[r²SCAN+rVV10] initially bare Ir(111), after adsorbing 3.9 N per nm², 0.76 nm² cell (remark: from a provisional projection): mean N-Ir ICOHP (added N bonded to 3 Ir, in an hcp hollow) = -5.09 eV, mean N-Ir bond order ICOBI (added N bonded to 3 Ir, in an hcp hollow) = 0.72